DFT results

DFT (r2SCAN) gives Nb3AuB4 [P-6m2, #187] an enthalpy of formation of -0.64 eV atom⁻¹. DFT (r2SCAN) predicts that ordered Ba0.5Sr0.5Pd2 [F-43m, #216] has an enthalpy of formation of -0.64 eV atom⁻¹. DFT (r2SCAN) predicts that Ba2IrGa [Amm2, #38] has an enthalpy of formation of -0.40 eV atom⁻¹. DFT (r2SCAN) gives Hf2CuSb3 [P-4m2] an enthalpy of formation of -0.40 eV atom⁻¹. Experiment gives NaVO3 (C2/c) a formation enthalpy of -2.379 eV/atom (298 K). DFT (r2SCAN) gives NaVO3 [P2_1/m, #11] an enthalpy of formation of -2.48 eV atom⁻¹. r2SCAN+rVV10 predicts that LiAgBr2 [I4_1/amd, #141] has an enthalpy of formation of -1.07 eV atom⁻¹. hybrid DFT (HSE06) predicts that CsBiNb2O7 [Pmc2_1, #26] has an enthalpy of formation of -2.34 eV atom⁻¹. r2SCAN+rVV10 predicts that Hf3Ni2Ge3 [Cmcm, #63] has an enthalpy of formation of -0.77 eV atom⁻¹.